Q: What does r2SCAN give for Co3FePd [P21/m, #11]?
A: The volumetric mass density is 9.396 g cm⁻³, the nearest-neighbor distance averaged over all atoms is 2.465 Å, the unit cell dimension a is 5.740 Å, the b lattice parameter is 3.617 Å, the unit-cell parameter c is 5.773 Å and the lattice parameter β (conventional cell) is 90.45 °.

Q: What does r2SCAN give for AsLa3OS2 [C2/m, #12]?
A: The volumetric mass density is 5.369 g cm⁻³, the nearest-neighbor distance averaged over all atoms is 2.696 Å, the unit cell dimension a is 20.28 Å, the b lattice parameter is 4.215 Å, the unit-cell parameter c is 8.486 Å and the lattice parameter β (conventional cell) is 102.8 °.

Task: estimate the r2SCAN result for Cd2O6ScTa [P4/mmm, #123].
Answer: volumetric mass density 7.065 g cm⁻³, nearest-neighbor distance averaged over all atoms 2.099 Å, unit cell dimension a 3.989 Å, unit-cell parameter c 8.076 Å and average of the 12 shortest interatomic distances from the Cd site 2.853 Å

Q: What does r2SCAN give for CuPd5 [P-6m2, #187]?
A: The volumetric mass density is 11.39 g cm⁻³, the nearest-neighbor distance averaged over all atoms is 2.672 Å, the unit cell dimension a is 2.726 Å, the unit-cell parameter c is 13.50 Å and the average of the 12 shortest interatomic distances from the Pd site is 2.749 Å.

Q: What does r2SCAN give for AuCu2GeTe4 [Ama2, #40]?
A: The volumetric mass density is 6.854 g cm⁻³, the nearest-neighbor distance averaged over all atoms is 2.585 Å, the unit cell dimension a is 8.492 Å, the b lattice parameter is 8.488 Å and the unit-cell parameter c is 12.20 Å.

Task: estimate the PBEsol result for AlCoIrNi [Pmmm, #47].
Answer: volumetric mass density 11.67 g cm⁻³, nearest-neighbor distance averaged over all atoms 2.559 Å, unit cell dimension a 3.583 Å, b lattice parameter 3.654 Å, unit-cell parameter c 3.661 Å and average of the 14 shortest interatomic distances from the Co site 2.714 Å

Q: What does r2SCAN give for AgHfTi [P4/nmm, #129]?
A: The volumetric mass density is 9.870 g cm⁻³, the nearest-neighbor distance averaged over all atoms is 2.831 Å, the unit cell dimension a is 3.234 Å, the unit-cell parameter c is 10.75 Å and the d_min(Ag–any atom) is 2.775 Å.

Q: What does r2SCAN give for As4HgIn4S [R3m, #160]?
A: The volumetric mass density is 5.855 g cm⁻³, the nearest-neighbor distance averaged over all atoms is 2.595 Å, the unit cell dimension a is 4.306 Å, the unit-cell parameter c is 52.53 Å and the average of the 4 shortest interatomic distances from the S site is 2.633 Å.

Q: What does r2SCAN+D3(BJ) give for C2H12Al2N2 [P21/c, #14]?
A: The volumetric mass density is 1.157 g cm⁻³, the nearest-neighbor distance averaged over all atoms is 1.242 Å, the unit cell dimension a is 4.859 Å, the b lattice parameter is 7.008 Å and the average of the 2 shortest interatomic distances from the Al site is 1.611 Å.

Task: estimate the rVV10 result for C2H9N4Se4P [Cc, #9].
Answer: volumetric mass density 2.546 g cm⁻³, nearest-neighbor distance averaged over all atoms 1.309 Å, unit cell dimension a 7.922 Å, b lattice parameter 7.603 Å, unit-cell parameter c 18.91 Å and lattice parameter β (conventional cell) 93.12 °

Q: What does r2SCAN give for Au6HfPd [C2, #5]?
A: The volumetric mass density is 17.46 g cm⁻³, the nearest-neighbor distance averaged over all atoms is 2.860 Å, the unit cell dimension a is 8.912 Å, the b lattice parameter is 12.70 Å, the unit-cell parameter c is 8.388 Å and the lattice parameter β (conventional cell) is 118.1 °.

Task: estimate the PBEsol result for Fe2PtCo3Ir2 [Pmmm].
Answer: volumetric mass density 14.95 g cm⁻³, nearest-neighbor distance averaged over all atoms 2.532 Å, unit cell dimension a 3.667 Å, b lattice parameter 3.701 Å, unit-cell parameter c 7.106 Å and average of the 12 shortest interatomic distances from the Co site 2.566 Å